Simulation summary

ordered Hg0.8Zn0.2S in I-4m2, no. 119, -0.5% uniaxial strain parallel to [100] by r2SCAN meta-GGA -> calculated Eg^dir 0.151 eV
Cd7S2Te5 in R3m, no. 160 by HSE06 hybrid DFT -> calculated band gap 1.0 eV
In2AlN3 in P3m1, -3% biaxial strain in the (0001) plane, other dimensions held by r2SCAN meta-GGA -> elastic strain energy 30.90 meV atom⁻¹, ⟨σ∥⟩ (tension positive) -12.39 GPa
TaW5 in Cmmm, no. 65, -1.2% uniaxial strain parallel to [001] by SevenNet-l3i5 (machine-learned potential) (remark: without LO-TO splitting) -> highest phonon wavenumber at q = 0 (without LO–TO splitting) 195 cm⁻¹